{"compound": "NaYGeO4", "space_group": "Pnma", "method": "r2SCAN", "elastic stiffness C11 [GPa]": 166, "elastic stiffness C12 [GPa]": 63.5, "elastic stiffness C13 [GPa]": 69.5, "elastic stiffness C22 [GPa]": 154, "elastic stiffness C23 [GPa]": 57.9, "elastic stiffness C33 [GPa]": 164}
{"compound": "C₁₀H₁₁BrClNO₃", "space_group": "P2₁, No. 4", "method": "r2SCAN+rVV10", "elastic stiffness C44 [GPa]": 10.1, "elastic stiffness C55 [GPa]": 9.3, "elastic stiffness C66 [GPa]": 3.4, "elastic stiffness C15 [GPa]": 0.4, "elastic stiffness C25 [GPa]": -1.0, "elastic stiffness C35 [GPa]": -9.6}
{"compound": "Au₅RhMg₆", "space_group": "Cmmm, No. 65", "method": "r2SCAN", "elastic stiffness C11 [GPa]": 166, "elastic stiffness C12 [GPa]": 39.8, "elastic stiffness C13 [GPa]": 88.7, "elastic stiffness C22 [GPa]": 159, "elastic stiffness C23 [GPa]": 88.2, "elastic stiffness C33 [GPa]": 119}
{"compound": "C10H5F4MnO2", "space_group": "P-1", "method": "r2SCAN+rVV10", "elastic stiffness C11 [GPa]": 23.5, "elastic stiffness C12 [GPa]": 6.9, "elastic stiffness C13 [GPa]": 8.1, "elastic stiffness C22 [GPa]": 17.8, "elastic stiffness C23 [GPa]": 11.7, "elastic stiffness C33 [GPa]": 23.8}
{"compound": "Rb₂PbSe₂O₈", "space_group": "R3̄m, No. 166", "method": "r2SCAN", "elastic stiffness C11 [GPa]": 68.7, "elastic stiffness C12 [GPa]": 33.8, "elastic stiffness C13 [GPa]": 25.6, "elastic stiffness C33 [GPa]": 74.1, "elastic stiffness C44 [GPa]": 20.9, "elastic stiffness C14 [GPa]": -2.9}
{"compound": "PtFeV₆", "space_group": "Pm3̄, No. 200", "method": "r2SCAN", "elastic stiffness C11 [GPa]": 420, "elastic stiffness C12 [GPa]": 108, "elastic stiffness C44 [GPa]": 94.0}
{"compound": "NiBaN₃", "space_group": "C2/m, No. 12", "method": "r2SCAN", "elastic stiffness C46 [GPa]": 1.4}
{"compound": "GaRh₄Sc₃", "space_group": "R3̄m, No. 166", "method": "r2SCAN", "elastic stiffness C11 [GPa]": 253, "elastic stiffness C12 [GPa]": 116, "elastic stiffness C13 [GPa]": 121, "elastic stiffness C33 [GPa]": 249, "elastic stiffness C44 [GPa]": 75.1, "elastic stiffness C14 [GPa]": 7.2}
{"compound": "La₈CN₃", "space_group": "C2/m, No. 12", "method": "r2SCAN+rVV10", "elastic stiffness C44 [GPa]": 2.4, "elastic stiffness C55 [GPa]": 3.6, "elastic stiffness C66 [GPa]": 30.7, "elastic stiffness C15 [GPa]": -1.2, "elastic stiffness C25 [GPa]": -1.4, "elastic stiffness C35 [GPa]": -3.2}
{"compound": "Ca8Bi5Te", "space_group": "I-4", "method": "r2SCAN+rVV10", "elastic stiffness C11 [GPa]": 78.1, "elastic stiffness C12 [GPa]": 20.8, "elastic stiffness C13 [GPa]": 20.3, "elastic stiffness C33 [GPa]": 75.6, "elastic stiffness C44 [GPa]": 16.3, "elastic stiffness C66 [GPa]": 18.7}
{"compound": "InTi₃O", "space_group": "Cmcm, No. 63", "method": "r2SCAN", "elastic stiffness C11 [GPa]": 254, "elastic stiffness C12 [GPa]": 78.3, "elastic stiffness C13 [GPa]": 111, "elastic stiffness C22 [GPa]": 222, "elastic stiffness C23 [GPa]": 99.3, "elastic stiffness C33 [GPa]": 218}
{"compound": "CoCr₃P₄O₁₆", "space_group": "Pm, No. 6", "method": "r2SCAN+U", "elastic stiffness C44 [GPa]": 71.6, "elastic stiffness C55 [GPa]": 61.4, "elastic stiffness C66 [GPa]": 65.4, "elastic stiffness C15 [GPa]": -0.4, "elastic stiffness C25 [GPa]": 3.9, "elastic stiffness C35 [GPa]": 1.9}
{"compound": "MnNa₂GeF₆", "space_group": "R3, No. 146", "method": "r2SCAN+U", "elastic stiffness C11 [GPa]": 85.4, "elastic stiffness C12 [GPa]": 51.4, "elastic stiffness C13 [GPa]": 41.6, "elastic stiffness C33 [GPa]": 48.6, "elastic stiffness C44 [GPa]": 17.5, "elastic stiffness C14 [GPa]": -7.1}
{"compound": "La4CNF2", "space_group": "P2/m", "method": "r2SCAN", "elastic stiffness C44 [GPa]": 53.3, "elastic stiffness C55 [GPa]": 52.6, "elastic stiffness C66 [GPa]": 51.3, "elastic stiffness C15 [GPa]": -15.2, "elastic stiffness C25 [GPa]": 14.7, "elastic stiffness C35 [GPa]": 0.0}
{"compound": "Ba5Sb4", "space_group": "Cmce", "method": "r2SCAN+rVV10", "elastic stiffness C11 [GPa]": 58.4, "elastic stiffness C12 [GPa]": 15.0, "elastic stiffness C13 [GPa]": 15.5, "elastic stiffness C22 [GPa]": 61.5, "elastic stiffness C23 [GPa]": 19.8, "elastic stiffness C33 [GPa]": 60.9}
{"compound": "PdIrTi", "space_group": "Cmcm, No. 63", "method": "r2SCAN", "elastic stiffness C11 [GPa]": 316, "elastic stiffness C12 [GPa]": 183, "elastic stiffness C13 [GPa]": 232, "elastic stiffness C22 [GPa]": 327, "elastic stiffness C23 [GPa]": 169, "elastic stiffness C33 [GPa]": 295}
{"compound": "PdEuSi", "space_group": "P2₁3, No. 198", "method": "r2SCAN", "elastic stiffness C11 [GPa]": 98.4, "elastic stiffness C12 [GPa]": 72.0, "elastic stiffness C44 [GPa]": 31.3}
{"compound": "Hf₄N", "space_group": "Pm3̄m, No. 221", "method": "r2SCAN", "elastic stiffness C11 [GPa]": 241, "elastic stiffness C12 [GPa]": 109, "elastic stiffness C44 [GPa]": 102}
{"compound": "Pt₆RhRu", "space_group": "C2/m, No. 12", "method": "r2SCAN", "elastic stiffness C44 [GPa]": 120, "elastic stiffness C55 [GPa]": 84.0, "elastic stiffness C66 [GPa]": 114, "elastic stiffness C15 [GPa]": -24.7, "elastic stiffness C25 [GPa]": -4.0, "elastic stiffness C35 [GPa]": 17.9}
{"compound": "strontium hexahydroxozincate (Sr₂Zn(OH)₆)", "space_group": "P2₁/c, No. 14", "method": "r2SCAN", "elastic stiffness C11 [GPa]": 88.6, "elastic stiffness C12 [GPa]": 45.8, "elastic stiffness C13 [GPa]": 40.2, "elastic stiffness C22 [GPa]": 107, "elastic stiffness C23 [GPa]": 44.2, "elastic stiffness C33 [GPa]": 97.1}
{"compound": "Ir₄VNb₃", "space_group": "P2/m, No. 10", "method": "r2SCAN", "elastic stiffness C44 [GPa]": 83.0, "elastic stiffness C55 [GPa]": 123, "elastic stiffness C66 [GPa]": 105, "elastic stiffness C15 [GPa]": -0.3, "elastic stiffness C25 [GPa]": 28.4, "elastic stiffness C35 [GPa]": 10.9}
{"compound": "AuKCsSb", "space_group": "P2₁/m, No. 11", "method": "r2SCAN+rVV10", "elastic stiffness C11 [GPa]": 36.3, "elastic stiffness C12 [GPa]": 9.6, "elastic stiffness C13 [GPa]": 16.5, "elastic stiffness C22 [GPa]": 26.4, "elastic stiffness C23 [GPa]": 19.1, "elastic stiffness C33 [GPa]": 32.1}
{"compound": "AlAg₂BaS₄", "space_group": "I222, No. 23", "method": "r2SCAN", "elastic stiffness C11 [GPa]": 113, "elastic stiffness C12 [GPa]": 55.6, "elastic stiffness C13 [GPa]": 34.8, "elastic stiffness C22 [GPa]": 84.2, "elastic stiffness C23 [GPa]": 28.5, "elastic stiffness C33 [GPa]": 67.3}
{"compound": "Sr2MgSnO5", "space_group": "Cmc21", "method": "r2SCAN", "elastic stiffness C11 [GPa]": 216, "elastic stiffness C12 [GPa]": 41.7, "elastic stiffness C13 [GPa]": 26.9, "elastic stiffness C22 [GPa]": 171, "elastic stiffness C23 [GPa]": 61.7, "elastic stiffness C33 [GPa]": 66.8}
{"compound": "Y4MgAg3", "space_group": "Pmmm", "method": "r2SCAN", "elastic stiffness C44 [GPa]": 19.4, "elastic stiffness C55 [GPa]": 34.7, "elastic stiffness C66 [GPa]": 37.1}
{"compound": "YB", "space_group": "Cmcm, No. 63", "method": "r2SCAN+rVV10", "elastic stiffness C44 [GPa]": 30.8, "elastic stiffness C55 [GPa]": 57.7, "elastic stiffness C66 [GPa]": 41.0}
{"compound": "Mg6Ni16Si7", "space_group": "Fm-3m", "method": "r2SCAN", "elastic stiffness C11 [GPa]": 267, "elastic stiffness C12 [GPa]": 115, "elastic stiffness C44 [GPa]": 91.6}
{"compound": "WTaSi₄", "space_group": "C2/m, No. 12", "method": "r2SCAN", "elastic stiffness C46 [GPa]": -0.3}
{"compound": "C₃H₁₆Cd₂N₂O₁₄S₃", "space_group": "P1̄, No. 2", "method": "r2SCAN+rVV10", "elastic stiffness C24 [GPa]": 3.9, "elastic stiffness C25 [GPa]": -2.0, "elastic stiffness C26 [GPa]": -1.9, "elastic stiffness C34 [GPa]": 5.5, "elastic stiffness C35 [GPa]": -6.3, "elastic stiffness C36 [GPa]": -7.9}
{"compound": "ordered Ba₃BiAs₀.₅P₀.₅", "space_group": "P2₁/c, No. 14", "method": "r2SCAN+rVV10", "elastic stiffness C11 [GPa]": 34.5, "elastic stiffness C12 [GPa]": 24.0, "elastic stiffness C13 [GPa]": 20.6, "elastic stiffness C22 [GPa]": 52.1, "elastic stiffness C23 [GPa]": 18.8, "elastic stiffness C33 [GPa]": 40.6}
{"compound": "melilite-type ZnSr₂Ge₂OS₆", "method": "r2SCAN", "elastic stiffness C11 [GPa]": 89.0, "elastic stiffness C12 [GPa]": 38.1, "elastic stiffness C13 [GPa]": 26.6, "elastic stiffness C33 [GPa]": 86.4, "elastic stiffness C44 [GPa]": 22.1, "elastic stiffness C66 [GPa]": 26.8}
{"compound": "Al₆ZnAu₂", "space_group": "Immm, No. 71", "method": "r2SCAN", "elastic stiffness C11 [GPa]": 175, "elastic stiffness C12 [GPa]": 84.9, "elastic stiffness C13 [GPa]": 51.6, "elastic stiffness C22 [GPa]": 155, "elastic stiffness C23 [GPa]": 83.5, "elastic stiffness C33 [GPa]": 185}